Relaxed structures from a DFT study of O on As's site at the Al core of the 30° Shockley partial in AlAs (F-43m)

They can include metastable forms and reference structures, such as a clean host or a free molecule. Learned potentials proposed many of the starting structures, and made any amorphous part.

The defect in the perfect supercell (Al288As287O, charge -1), relaxed in r2SCAN:
576
Lattice="20.8685 -19.675 0 20.8685 19.675 0 0 0 16.0646" pbc="T T T"
As 23.182 -13.947 0.001
Al 25.5 -13.128 0.006
As 18.55 -10.661 -0.001
As 25.496 -10.671 0.012
Al 27.814 -9.855 0.02
Al 20.87 -9.839 0.004
As 13.915 -7.379 -0.002
As 20.873 -7.378 0.007
As 27.789 -7.405 0.031
Al 16.235 -6.558 0.002
Al 23.195 -6.559 0.011
Al 30.099 -6.591 0.035
As 16.239 -4.098 0.005
As 23.211 -4.099 0.008
As 30.115 -4.143 0.042
Al 11.595 -3.28 0
Al 18.56 -3.278 0.008
Al 25.541 -3.287 0.004
As 11.597 -0.821 0.003
As 18.558 -0.818 0.009
As 25.523 -0.827 0.005
Al 13.916 0.001 0.007
Al 20.88 -0.001 0.009
As 6.954 2.454 0.001
As 13.915 2.46 0.01
As 20.874 2.46 0.008
Al 9.273 3.275 0.007
Al 16.233 3.286 0.01
Al 23.196 3.276 0.004
As 9.273 5.731 0.012
As 16.229 5.746 0.011
As 23.19 5.736 0.001
Al 11.592 6.552 0.019
Al 18.548 6.567 0.007
As 11.589 9.003 0.028
As 18.543 9.025 0.002
Al 13.904 9.831 0.031
As 13.898 12.269 0.064
Al 35.917 -3.31 1.913
Al 31.358 -0.118 1.919
As 19.627 15.585 1.922
Al 19.701 -16.405 1.996
As 19.706 -13.943 2.002
As 26.663 -13.945 2.015
Al 15.07 -13.127 1.997
Al 22.024 -13.123 2.008
As 15.072 -10.664 2.002
As 22.025 -10.663 2.013
As 28.981 -10.668 2.027
Al 10.435 -9.842 2.001
Al 17.391 -9.841 2.007
Al 24.344 -9.844 2.02
As 10.435 -7.381 2.003
As 17.394 -7.379 2.011
As 24.338 -7.385 2.027
As 31.299 -7.391 2.038
Al 12.755 -6.56 2.006
Al 19.714 -6.558 2.015
Al 26.656 -6.568 2.036
As 5.792 -4.104 1.995
As 12.758 -4.099 2.009
As 19.722 -4.098 2.017
As 26.667 -4.11 2.031
Al 8.111 -3.283 2.002
Al 15.079 -3.279 2.014
Al 22.046 -3.281 2.017
Al 28.989 -3.299 2.037
As 1.145 -0.827 1.988
As 8.115 -0.824 2.005
As 15.077 -0.819 2.015
As 22.04 -0.821 2.017
As 29.004 -0.842 2.003
As 35.929 -0.841 1.97
Al 3.466 -0.01 1.997
Al 10.434 -0.003 2.011
Al 17.398 0.003 2.018
Al 24.363 -0.008 2.014
Al 38.239 -0.014 1.979
As 31.326 2.374 1.968
As 38.253 2.449 1.99
As 3.473 2.451 2.003
As 10.435 2.455 2.015
As 17.393 2.463 2.019
As 24.355 2.454 2.012
Al 5.792 3.272 2.009
Al 12.755 3.277 2.02
Al 19.714 3.281 2.016
Al 26.678 3.266 2.003
Al 33.623 3.253 1.98
As 12.755 5.733 2.026
As 19.709 5.741 2.014
As 26.67 5.729 2.004
As 33.622 5.72 1.994
Al 28.992 6.544 1.997
Al 8.114 6.551 2.021
Al 15.073 6.558 2.027
Al 22.029 6.558 2.009
As 15.069 9.012 2.036
As 22.025 9.018 2.004
As 28.987 9.007 2
Al 10.432 9.832 2.034
Al 24.344 9.834 2.002
Al 17.377 9.86 2.003
As 17.362 12.322 1.978
As 24.341 12.293 1.996
Al 19.681 13.128 1.988
Al 26.66 13.111 1.998
Al 21.967 16.388 1.965
Al 33.634 -6.589 2.075
As 33.616 -4.142 2.05
As 37.087 -4.1 3.946
As 20.866 -17.22 4.005
Al 23.184 -16.401 4.011
As 16.231 -13.941 4.006
As 23.186 -13.941 4.016
Al 18.549 -13.121 4.011
Al 25.505 -13.12 4.022
As 11.596 -10.665 4.006
As 18.55 -10.659 4.016
As 25.506 -10.662 4.027
Al 13.914 -9.841 4.01
Al 20.869 -9.839 4.022
Al 27.826 -9.842 4.034
As 13.916 -7.38 4.014
As 20.869 -7.379 4.027
As 27.826 -7.385 4.04
Al 9.272 -6.561 4.009
Al 16.236 -6.558 4.019
Al 23.189 -6.56 4.035
Al 30.148 -6.568 4.044
As 9.274 -4.101 4.01
As 16.242 -4.098 4.022
As 23.196 -4.101 4.033
Al 4.617 -3.285 3.995
Al 11.594 -3.281 4.016
Al 18.565 -3.277 4.028
Al 25.518 -3.285 4.038
Al 32.464 -3.298 4.03
As 4.632 -0.825 4.005
As 11.596 -0.821 4.019
As 18.558 -0.816 4.028
As 25.524 -0.826 4.023
As 32.47 -0.84 3.993
As 39.411 -0.825 3.988
Al 6.952 -0.005 4.012
Al 13.916 0 4.024
Al 20.881 -0.001 4.027
Al 27.85 -0.015 4.013
Al 34.787 -0.018 3.982
As 27.838 2.446 4.01
As 34.783 2.447 3.994
As 6.955 2.454 4.017
As 13.916 2.458 4.028
As 20.874 2.46 4.026
Al 30.168 3.234 3.979
Al 9.274 3.275 4.023
Al 16.235 3.282 4.03
Al 23.197 3.275 4.021
Al 37.098 3.271 3.999
As 9.275 5.733 4.029
As 16.232 5.739 4.036
As 23.189 5.736 4.018
As 30.154 5.706 3.995
Al 32.466 6.546 4
Al 11.595 6.555 4.034
Al 18.548 6.568 4.021
Al 25.51 6.55 4.012
As 11.594 9.01 4.041
As 18.541 9.028 4.012
As 25.505 9.012 4.011
Al 20.861 9.843 4.01
Al 27.825 9.83 4.007
As 20.855 12.303 3.996
As 27.822 12.291 4.007
Al 16.228 13.118 4.009
Al 23.174 13.116 4
As 23.16 15.576 3.975
Al 18.533 16.388 3.973
Al 20.858 19.669 3.998
As 30.144 -4.11 4.051
Al 13.915 9.826 4.051
As 13.919 12.275 4.079
Al 19.709 -16.398 6.013
As 19.712 -13.936 6.019
As 26.668 -13.938 6.03
Al 15.074 -13.118 6.014
Al 22.03 -13.117 6.025
As 15.075 -10.657 6.019
As 22.032 -10.657 6.029
As 28.988 -10.658 6.042
Al 10.435 -9.841 6.013
Al 17.394 -9.836 6.024
Al 24.351 -9.837 6.036
As 10.434 -7.38 6.016
As 17.396 -7.376 6.028
As 24.354 -7.378 6.041
Al 12.754 -6.559 6.021
Al 19.716 -6.556 6.035
As 5.786 -4.103 6.006
As 12.757 -4.099 6.024
As 19.728 -4.095 6.039
As 26.68 -4.102 6.05
As 33.63 -4.103 6.034
Al 8.107 -3.283 6.016
Al 15.078 -3.278 6.029
Al 22.055 -3.28 6.05
Al 35.945 -3.282 5.966
As 1.158 -0.821 6.006
As 8.114 -0.823 6.021
As 15.078 -0.818 6.032
As 22.044 -0.82 6.037
As 28.999 -0.828 6.03
As 35.944 -0.821 5.996
Al 3.475 -0.003 6.014
Al 10.434 -0.002 6.027
Al 17.397 0.007 6.037
Al 24.369 -0.008 6.035
Al 31.319 -0.01 6.003
Al 38.26 -0.004 6
As 3.479 2.457 6.019
As 10.436 2.457 6.032
As 17.392 2.468 6.043
As 24.359 2.453 6.029
As 31.312 2.451 6.008
As 38.261 2.458 6.008
Al 5.797 3.278 6.025
Al 12.755 3.281 6.036
Al 19.713 3.285 6.033
Al 26.683 3.265 6.023
Al 33.63 3.272 6.003
As 12.754 5.738 6.043
As 19.706 5.746 6.032
As 26.672 5.728 6.019
As 33.626 5.735 6.01
Al 28.994 6.539 6.005
Al 8.118 6.559 6.036
Al 15.074 6.561 6.048
Al 22.028 6.561 6.026
As 22.021 9.022 6.021
As 28.988 9.004 6.011
Al 10.44 9.838 6.05
Al 17.389 9.841 6.029
Al 24.342 9.836 6.017
As 17.389 12.297 6.019
As 24.336 12.296 6.012
Al 19.705 13.118 6.013
Al 26.658 13.112 6.014
As 19.711 15.577 5.982
Al 22.025 16.393 5.997
As 31.308 -7.381 6.055
Al 26.677 -6.561 6.05
Al 33.628 -6.559 6.074
Al 29.001 -3.288 6.064
As 15.073 9.015 6.061
As 20.874 -17.213 8.021
Al 23.191 -16.394 8.028
As 16.237 -13.932 8.022
As 23.193 -13.934 8.033
Al 18.555 -13.113 8.027
Al 25.512 -13.113 8.039
As 11.595 -10.654 8.021
As 18.557 -10.652 8.032
As 25.514 -10.654 8.043
Al 13.915 -9.835 8.026
Al 20.877 -9.832 8.038
As 13.915 -7.375 8.03
As 20.881 -7.372 8.042
Al 9.272 -6.561 8.025
Al 16.235 -6.556 8.035
As 9.271 -4.101 8.025
As 16.239 -4.096 8.038
As 37.128 -4.097 7.956
Al 4.633 -3.283 8.02
Al 11.593 -3.28 8.031
Al 18.561 -3.276 8.043
Al 32.486 -3.274 8.048
As 4.638 -0.822 8.023
As 11.596 -0.82 8.035
As 18.559 -0.816 8.043
As 25.529 -0.824 8.047
As 32.477 -0.816 8.012
As 39.424 -0.816 8.009
Al 0.002 0.001 8.016
Al 6.956 -0.001 8.03
Al 13.916 0.003 8.04
Al 20.882 0.003 8.043
Al 27.854 -0.018 8.049
Al 34.796 -0.002 8.013
As 27.84 2.446 8.034
As 6.959 2.459 8.034
As 13.915 2.463 8.045
As 20.876 2.463 8.04
As 34.789 2.462 8.011
Al 9.277 3.282 8.039
Al 23.198 3.277 8.037
Al 30.157 3.271 8.021
Al 37.105 3.281 8.017
As 9.278 5.741 8.045
As 23.191 5.738 8.033
As 30.15 5.733 8.02
Al 18.547 6.568 8.044
Al 25.513 6.553 8.028
Al 32.466 6.561 8.016
As 18.54 9.026 8.046
As 25.506 9.014 8.025
Al 20.861 9.842 8.034
Al 27.827 9.827 8.021
As 20.856 12.301 8.03
As 27.823 12.29 8.021
Al 16.232 13.121 8.03
Al 23.177 13.116 8.024
As 23.183 15.575 8.012
Al 18.564 16.398 7.994
Al 27.834 -9.831 8.051
As 27.84 -7.373 8.058
Al 23.205 -6.554 8.051
Al 30.166 -6.555 8.07
As 23.231 -4.094 8.06
As 30.171 -4.097 8.071
Al 25.569 -3.284 8.083
Al 16.231 3.295 8.053
As 16.224 5.759 8.068
Al 11.596 6.568 8.05
As 11.597 9.024 8.06
Al 13.915 9.854 8.069
As 13.914 12.308 8.089
Al 19.715 -16.392 10.029
As 19.717 -13.93 10.035
As 26.672 -13.933 10.047
Al 15.078 -13.11 10.029
Al 22.035 -13.11 10.04
As 15.077 -10.65 10.034
As 22.04 -10.65 10.046
Al 10.436 -9.84 10.032
Al 17.396 -9.832 10.039
As 10.434 -7.379 10.034
As 17.397 -7.373 10.043
Al 12.754 -6.558 10.038
Al 19.718 -6.554 10.048
As 5.793 -4.102 10.031
As 12.755 -4.098 10.04
As 33.663 -4.072 10.033
Al 8.112 -3.281 10.036
Al 15.076 -3.277 10.045
Al 35.979 -3.291 9.963
As 1.162 -0.819 10.025
As 8.117 -0.821 10.038
As 15.077 -0.818 10.047
As 35.947 -0.816 10.019
Al 3.478 0 10.031
Al 10.436 0.002 10.043
Al 31.334 -0.007 10.034
Al 38.258 0.003 10.016
As 3.482 2.461 10.036
As 10.438 2.462 10.048
As 24.358 2.457 10.045
As 31.318 2.458 10.026
As 38.268 2.466 10.023
Al 5.8 3.282 10.042
Al 19.715 3.284 10.05
Al 26.681 3.27 10.042
Al 33.628 3.296 10.013
As 19.711 5.743 10.05
As 26.672 5.732 10.037
As 33.626 5.754 10.023
Al 28.993 6.547 10.034
Al 22.031 6.559 10.042
As 22.026 9.019 10.039
As 28.987 9.01 10.033
Al 24.346 9.835 10.035
As 24.342 12.295 10.032
Al 19.687 13.124 10.039
Al 26.662 13.111 10.031
As 19.706 15.582 10.015
Al 22.022 16.394 10.022
As 28.994 -10.649 10.059
Al 24.361 -9.827 10.053
Al 31.31 -9.814 10.069
As 24.371 -7.367 10.057
As 31.321 -7.36 10.081
Al 26.697 -6.544 10.073
Al 33.64 -6.516 10.109
As 19.725 -4.094 10.05
As 26.775 -4.087 10.092
Al 22.049 -3.278 10.056
As 22.043 -0.818 10.051
As 29.02 -0.834 10.057
Al 17.397 0.004 10.05
Al 24.367 -0.004 10.053
As 17.395 2.464 10.054
Al 12.757 3.288 10.053
As 12.755 5.748 10.059
Al 8.122 6.567 10.054
Al 15.062 6.605 10.078
As 15.043 9.077 10.112
Al 17.375 9.858 10.055
As 17.363 12.313 10.059
Al 29.15 -3.295 10.165
Al 20.867 -19.672 12.031
As 20.873 -17.211 12.038
Al 23.19 -16.392 12.044
As 16.242 -13.918 12.037
As 23.195 -13.931 12.049
Al 18.559 -13.107 12.043
As 11.596 -10.658 12.041
As 18.558 -10.648 12.047
Al 13.915 -9.837 12.044
As 13.916 -7.377 12.046
Al 9.274 -6.561 12.043
As 9.275 -4.1 12.044
As 37.095 -4.07 11.995
Al 4.628 -3.283 12.04
Al 11.595 -3.279 12.049
As 4.637 -0.822 12.041
As 32.508 -0.804 12.022
As 39.423 -0.811 12.022
Al 6.955 -0.001 12.046
Al 34.793 0.067 12.024
As 27.84 2.45 12.049
As 34.797 2.514 12.018
Al 30.165 3.257 12.046
Al 37.115 3.299 12.03
As 30.153 5.723 12.043
Al 25.512 6.553 12.046
Al 32.467 6.555 12.039
As 25.507 9.014 12.043
Al 20.862 9.842 12.047
Al 27.827 9.831 12.041
As 20.858 12.3 12.042
As 27.824 12.292 12.04
Al 23.177 13.116 12.039
As 23.175 15.576 12.037
Al 18.533 16.404 12.022
Al 25.514 -13.107 12.055
As 25.523 -10.645 12.06
Al 20.877 -9.831 12.052
Al 27.846 -9.814 12.068
As 20.879 -7.372 12.055
As 27.869 -7.351 12.073
Al 16.236 -6.556 12.051
Al 23.201 -6.554 12.06
Al 30.197 -6.496 12.102
As 16.239 -4.096 12.053
As 23.216 -4.095 12.06
Al 18.561 -3.277 12.057
Al 25.547 -3.286 12.066
As 11.597 -0.82 12.051
As 18.558 -0.817 12.058
As 25.53 -0.824 12.058
Al 13.916 0.003 12.055
Al 20.88 0.001 12.058
Al 27.858 -0.013 12.061
As 6.96 2.459 12.05
As 13.916 2.462 12.059
As 20.875 2.461 12.057
Al 9.278 3.285 12.055
Al 16.233 3.289 12.06
Al 23.197 3.277 12.053
As 9.282 5.745 12.061
As 16.23 5.749 12.065
As 23.192 5.737 12.05
Al 11.6 6.577 12.066
Al 18.55 6.57 12.058
As 11.597 9.037 12.077
As 18.542 9.028 12.057
Al 13.878 9.967 12.127
Al 16.18 13.161 12.061
As 30.468 -4.047 12.156
As 13.818 12.462 12.231
Al 33.037 -3.225 12.289
Al 35.462 -3.225 13.678
Al 19.707 -16.396 14.046
Al 15.075 -13.118 14.048
Al 10.436 -9.841 14.05
As 5.792 -4.103 14.048
Al 29.072 -3.312 14.05
As 1.152 -0.823 14.041
As 35.941 -0.802 14
Al 31.358 -0.055 14.046
Al 3.47 -0.006 14.048
Al 38.247 -0.003 14.025
As 38.261 2.462 14.036
Al 33.628 3.274 14.041
As 33.625 5.737 14.047
Al 28.993 6.545 14.05
As 28.988 9.008 14.049
As 24.342 12.294 14.047
Al 19.682 13.121 14.044
Al 26.661 13.112 14.048
As 19.677 15.579 14.034
Al 21.999 16.392 14.043
As 19.713 -13.935 14.051
As 26.664 -13.942 14.063
Al 22.03 -13.116 14.057
As 15.075 -10.656 14.052
As 22.033 -10.655 14.06
As 28.979 -10.665 14.077
Al 17.394 -9.836 14.056
Al 24.353 -9.835 14.066
As 10.436 -7.38 14.051
As 17.396 -7.376 14.059
As 24.356 -7.376 14.068
As 31.268 -7.407 14.11
Al 12.755 -6.559 14.055
Al 19.716 -6.556 14.063
Al 26.679 -6.556 14.071
As 12.757 -4.099 14.057
As 19.723 -4.096 14.064
As 26.72 -4.099 14.064
Al 8.112 -3.282 14.052
Al 15.077 -3.278 14.061
Al 22.048 -3.28 14.066
As 8.116 -0.822 14.055
As 15.077 -0.818 14.063
As 22.041 -0.82 14.065
As 29.019 -0.842 14.059
Al 10.435 0 14.059
Al 17.397 0.004 14.066
Al 24.365 -0.006 14.062
As 31.323 2.421 14.052
As 3.476 2.455 14.052
As 10.437 2.459 14.063
As 17.394 2.464 14.067
As 24.357 2.455 14.061
Al 5.794 3.275 14.057
Al 12.755 3.283 14.067
Al 19.714 3.283 14.065
Al 26.68 3.269 14.056
As 12.754 5.741 14.072
As 19.71 5.742 14.064
As 26.672 5.731 14.053
Al 8.114 6.556 14.068
Al 15.067 6.578 14.069
Al 22.03 6.559 14.058
As 15.062 9.037 14.078
As 22.026 9.018 14.055
Al 10.43 9.829 14.088
Al 24.345 9.835 14.051
Al 17.379 9.861 14.064
As 17.363 12.316 14.055
Al 33.468 -6.354 14.335
O 33.206 -4.691 14.778
As 36.861 -4.049 15.824
Al 32.511 -3.646 15.987
As 32.513 -1.064 15.979
As 39.392 -0.834 16.034
Al 34.765 -0.053 16.009
Al 41.713 -0.018 16.046
As 34.773 2.422 16.041
Al 37.089 3.259 16.045
Al 16.173 13.176 16.04
As 23.172 15.572 16.046
Al 18.375 16.38 15.97
As 20.859 -17.228 16.053
Al 23.178 -16.407 16.06
As 16.228 -13.95 16.054
Al 18.546 -13.124 16.059
As 11.596 -10.661 16.058
Al 13.914 -9.84 16.06
Al 9.274 -6.562 16.059
As 9.275 -4.101 16.06
Al 4.624 -3.285 16.054
As 4.633 -0.825 16.056
Al 6.952 -0.005 16.062
Al 27.851 -0.021 16.057
As 27.838 2.444 16.061
Al 30.164 3.251 16.051
As 30.152 5.718 16.056
Al 25.511 6.552 16.061
Al 32.465 6.552 16.055
As 25.507 9.013 16.059
Al 20.862 9.842 16.061
Al 27.827 9.83 16.057
As 20.854 12.3 16.052
As 27.824 12.291 16.056
Al 23.173 13.113 16.052
